According to HSE06 on r2SCAN geometries, InGaZnO₄ (R3m) containing 1.4×10²¹ cm⁻³ of Te_In defects (11.1% of In sites) (gallium and zinc occupying different crystal layers, neutral dopant superlattice, r2SCAN cell parameters of the undoped host, site symmetry m (C_s), SOC excluded) (remark: not checked against measurements; another form is close in energy, and other methods may prefer it) has a calculated mean in-gap impurity-band position ⟨E_IB⟩ − E_VBM of 1.07 eV, a calculated onset of the in-gap impurity band (VBM set to zero) of 0.86 eV, a calculated in-gap impurity band maximum above the valence band edge of 1.11 eV, an in-gap impurity band filling of 100 %, a fraction of the in-gap impurity band localized on Te of 27 % and a contribution of the atoms neighboring Te to the in-gap impurity band of 59 %.
At the DFT (r2SCAN) level, SnO₂ (space group P42/mnm) with 1.04% of the O atoms replaced by S (5.7×10²⁰ cm⁻³) (periodic charge-neutral dopants, lattice of the undoped crystal from r2SCAN, site point group m, no spin-orbit coupling) (remark: not checked against measurements; another form is close in energy, and other methods may prefer it) shows a calculated mean in-gap impurity-band position ⟨E_IB⟩ − E_VBM of 0.39 eV, a calculated onset of the in-gap impurity band (VBM set to zero) of 0.38 eV, a calculated in-gap impurity band maximum above the valence band edge of 0.41 eV, an in-gap impurity band filling of 100 %, a fraction of the in-gap impurity band localized on S of 47 % and a contribution of the atoms neighboring S to the in-gap impurity band of 3 %.
At the HSE06 on r2SCAN+rVV10 geometries level, 2H-stacked MoS₂ (P63/mmc) in which germanium substitutes for 2.08% of the sulfur atoms (impurity density 7.7×10²⁰ cm⁻³) (layered bulk, periodic dopants (q = 0), undoped r2SCAN+rVV10 cell, w/o SOC) (remark: not checked against measurements; the valence band edge is ill-defined) shows a calculated mean in-gap impurity-band position ⟨E_IB⟩ − E_VBM of 0.40 eV, a calculated onset of the in-gap impurity band (VBM set to zero) of 0.36 eV, a calculated in-gap impurity band maximum above the valence band edge of 0.56 eV, an in-gap impurity band filling of 0.0 %, a fraction of the in-gap impurity band localized on Ge of 28 % and a contribution of the atoms neighboring Ge to the in-gap impurity band of 23 %.
At the DFT (r2SCAN) level, In₂O₃ (cubic, Ia-3) with a substitutional Bi content of 4.8×10²⁰/cm³ (1.56% of In lattice sites) (charge-neutral periodic doping, site bonded to 6 oxygen atoms, cell fixed to the undoped r2SCAN lattice, dopant site symmetry -3, no spin-orbit interaction) (remark: not checked against measurements; another form is close in energy, and other methods may prefer it) shows a calculated mean in-gap impurity-band position ⟨E_IB⟩ − E_VBM of 0.96 eV, a calculated onset of the in-gap impurity band (VBM set to zero) of 0.84 eV, a calculated in-gap impurity band maximum above the valence band edge of 0.98 eV, an in-gap impurity band filling of 100 %, a fraction of the in-gap impurity band localized on Bi of 24 % and a contribution of the atoms neighboring Bi to the in-gap impurity band of 58 %.
At the TASK on r2SCAN geometries level, zinc-blende SiC (3C, F-43m) with 6.25% S substitution on the Si sublattice (3.0×10²¹ dopants/cm³) (without spin-orbit coupling, r2SCAN cell size and shape kept as before doping, periodically spaced neutral dopants, local point group 3m) (remark: not checked against measurements; another form is close in energy, and other methods may prefer it) shows a calculated mean in-gap impurity-band position ⟨E_IB⟩ − E_VBM of 1.39 eV, a calculated onset of the in-gap impurity band (VBM set to zero) of 0.95 eV, a calculated in-gap impurity band maximum above the valence band edge of 1.57 eV, an in-gap impurity band filling of 100 %, a fraction of the in-gap impurity band localized on S of 25 % and a contribution of the atoms neighboring S to the in-gap impurity band of 38 %.